additional Cl atom in a-MoN, in one cell, at the highest saddle of the easiest endless path, with nearby atoms Mo 2.24, Mo 2.32, Mo 2.41, Mo 2.43, N 2.44, N 2.47, N 2.56 Å away, without zero-point energy by DFT (r2SCAN) (remark: not checked against measurements; a site's energy may be too low, if the glass itself settled; a most stable site has a host atom moved to another place, and a lower one may have been missed; for H in metallic glasses such barriers are mostly above the measured ones; a learned potential made the glass) => E$_{a}$,diff 4.71 eV
additional Cl atom in a-Ta$_{4}$N$_{5}$, in one cell, at the highest saddle of the easiest endless path, with nearby atoms Ta 2.36, N 2.38, N 2.43, N 2.52, N 2.52, Ta 2.58, Ta 2.63, Ta 2.99 Å away, without zero-point energy by PBEsol on rescaled r2SCAN geometries (remark: not checked against measurements; a most stable site has a host atom moved to another place, and a lower one may have been missed; for H in metallic glasses such barriers are mostly above the measured ones; a learned potential made the glass) => E$_{a}$,diff 3.30 eV
additional O atom in a-WSi$_{2}$, in one cell, at the highest saddle of the easiest endless path, with nearby atoms Si 1.71, Si 1.77, Si 1.96, W 2.58 Å away, without zero-point energy by PBEsol on rescaled r2SCAN geometries (remark: not checked against measurements; the glass itself settled at a site, which makes this unsure; for H in metallic glasses such barriers are mostly above the measured ones; a learned potential made the glass) => E$_{a}$,diff 1.75 eV
additional O atom in a-Ta$_{2}$N, averaged over supercells, no ZPE correction by PBEsol on rescaled r2SCAN geometries (remark: not checked against measurements; the glass itself settled at a site, which makes this unsure; a most stable site has a host atom moved to another place, and a lower one may have been missed; for H in metallic glasses such barriers are mostly above the measured ones; a learned potential made the glass) => E$_{a}$,diff 1.94 eV
an extra C atom in amorphous TaN, mean over cells, without zero-point energy by DFT (r2SCAN) (remark: not checked against measurements; a most stable site has a host atom moved to another place, and a lower one may have been missed; leaves out a cell with no converged saddle; for H in metallic glasses such barriers are mostly above the measured ones; a learned potential made the glass) => E$_{a}$,diff 3.83 eV
additional O atom in a-Ti$_{37}$Al$_{27}$C$_{36}$, in one cell, at the highest saddle of the easiest endless path, with nearby atoms Al 1.80, Al 1.87, Ti 1.96, Ti 2.46 Å away, without zero-point energy by PBEsol on rescaled r2SCAN geometries (remark: not checked against measurements; the glass itself settled at a site, which makes this unsure; a site's energy may be too low, if the glass itself settled; a most stable site has a host atom moved to another place, and a lower one may have been missed; for H in metallic glasses such barriers are mostly above the measured ones; a learned potential made the glass) => E$_{a}$,diff 1.21 eV
an extra Cl atom in amorphous Ti42Si8N50, mean over cells, without zero-point energy by PBEsol on rescaled r2SCAN geometries (remark: not checked against measurements; a most stable site has a host atom moved to another place, and a lower one may have been missed; the glass itself settled at a site, which makes this unsure; a site's energy may be too low, if the glass itself settled; the glass itself settled at a saddle, which makes this unsure; for H in metallic glasses such barriers are mostly above the measured ones; a learned potential made the glass) => E$_{a}$,diff 3.65 eV
additional O atom in a-Ta$_{4}$N, averaged over supercells, no ZPE correction by DFT (r2SCAN) (remark: not checked against measurements; a most stable site has a host atom moved to another place, and a lower one may have been missed; for H in metallic glasses such barriers are mostly above the measured ones; a learned potential made the glass) => E$_{a}$,diff 2.05 eV
additional H atom in a-Ti$_{42}$Si$_{8}$N$_{50}$, averaged over supercells, no ZPE correction by PBEsol on rescaled r2SCAN geometries (remark: not checked against measurements; the glass itself settled at a site, which makes this unsure; for H in metallic glasses such barriers are mostly above the measured ones; a learned potential made the glass) => E$_{a}$,diff 1.63 eV